bare Ru(0001) surface, reaction [C6H17N2Si]* + CoCp(CO)2 → [C6H17N2Si]Co(C5H5)(CO)* + CO (CoCp(CO)2 = dicarbonyl(cyclopentadienyl)cobalt) at a full inhibitor layer of bis(dimethylamino)dimethylsilane (bound by SiMe2(NMe2)2 → SiC6H17N2* + ½ H2; 1.9 per nm²), 1.57 nm² periodic slab, gas held at 10 Pa / transition-state theory on optB88-vdW//r2SCAN+rVV10 (remark: not checked against measurements; its electronic state is in doubt; with estimated vibrations) / log10 of the rate constant from the adsorbed state in s⁻¹ at 250 °C: -5.7
amorphous HfO₂ surface with an OH density of 6.7 nm⁻², reaction O-H* + Ru(PhEt)(Et-chd) → O-Ru(Et-chd)(PhEt·H)* (Ru(PhEt)(Et-chd) = (1-ethyl-1,4-cyclohexadiene)(ethylbenzene)ruthenium), 1.19 nm² periodic slab, gas held at 10 Pa / transition-state theory on ωB97M-V//r2SCAN+rVV10 (remark: r2SCAN+rVV10 missed its lab check on sticking probabilities; a lower path may exist; crowded by its periodic images; one patch of a glass that a learned potential made; with estimated vibrations) / log10 of the rate constant from the adsorbed state in s⁻¹ at 250 °C: -10.4
a-SiO₂ in the dried state (surface concentration of free OH: 1.4/nm²) with Si sites that are strained and exposed, reaction HfCl4 → HfCl3* + Cl* at a full inhibitor layer of aniline (bound by aniline → C6H6N* + H*; 1.4 per nm²), 1.45 nm² periodic slab, gas held at 10 Pa / transition-state theory on HSE06-D3(BJ)//r2SCAN+rVV10 (remark: not checked against measurements; an unconfirmed saddle; one patch of a glass that a learned potential made; the slab has a lower form; with estimated vibrations) / log10 of the rate constant from the adsorbed state in s⁻¹ at 250 °C: -0.1
β-Si₃N₄(0001) with surface group densities of 6.0 nm⁻² (OH) and 6.0 nm⁻² (NH), reaction O-[C4H12NSi]* + Ru(EtCp)2 → O-Ru(EtCp)* + [C4H12NSi]EtCp (Ru(EtCp)2 = bis(ethylcyclopentadienyl)ruthenium) at a full inhibitor layer of bis(dimethylamino)dimethylsilane (bound by SiMe2(NMe2)2 + H* → SiC4H12N* + C2H7N; 2.0 per nm²), 1.50 nm² periodic slab, gas held at 10 Pa / transition-state theory on HSE06-D3(BJ)//r2SCAN+rVV10 (remark: not checked against measurements; from a constrained structure, not a true saddle; the slab has a lower form; with estimated vibrations) / log10 of the rate constant from the adsorbed state in s⁻¹ at 250 °C: -71.6
bare W(110) surface, reaction HfCl4 → HfCl3* + Cl* at a full inhibitor layer of butyl(dimethylamino)dimethylsilane (bound by SiMe2(nBu)(NMe2) → SiC8H20N* + ½ H2; 2.0 per nm²), less one molecule per cell,, 1.48 nm² periodic slab, gas held at 10 Pa / transition-state theory on optB88-vdW//r2SCAN+rVV10 (remark: not checked against measurements; from a constrained structure, not a true saddle; the rate leaves out the wait in a deeper state, so may be far too fast; the top may be a constrained point on the way into the layer; with estimated vibrations) / log10 of the rate constant from the adsorbed state in s⁻¹ at 250 °C: 10.5
bare Cu(111), reaction [C6H6N]* + TaCl5 → Cl* + [C6H6N]TaCl4 at a full inhibitor layer of aniline (bound by aniline → C6H6N* + ½ H2; 5.4 per nm²), 1.48 nm² cell, gas at 10 Pa / transition-state theory on optB88-vdW//r2SCAN+rVV10 (remark: not checked against measurements; a lower path may exist; an inhibitor lifts off the surface, over an unknown barrier; from a constrained structure, not a true saddle; the top may be a constrained point on the way into the layer; with estimated vibrations) / log10 of the rate constant from the adsorbed state in s⁻¹ at 400 °C: -35.2
TiN(111), with a full layer of O in the places of the next N, and H on one O in three, reaction O-H* + RuCpEt(CO)2 → O-Ru(C5H5)(CO)2* + C2H6 (RuCpEt(CO)2 = dicarbonyl(cyclopentadienyl)(ethyl)ruthenium), 0.93 nm² cell, gas at 10 Pa / transition-state theory on rev-vdW-DF2//r2SCAN+rVV10 (remark: this method missed its lab check on sticking probabilities; with estimated vibrations) / log10 of the rate constant from the adsorbed state in s⁻¹ at 250 °C: -12.5
bare Mo(110) surface, reaction Ru(EtCp)2 → Ru(EtCp)* + EtCp* (Ru(EtCp)2 = bis(ethylcyclopentadienyl)ruthenium), 1.12 nm² periodic slab, gas held at 10 Pa / transition-state theory on optB88-vdW//r2SCAN+rVV10 (remark: r2SCAN+rVV10 missed its lab check on sticking probabilities; a higher saddle may lie on the way; crowded by its periodic images; the adsorbed molecule has a nearly broken bond; with estimated vibrations) / log10 of the rate constant from the adsorbed state in s⁻¹ at 250 °C: 7.6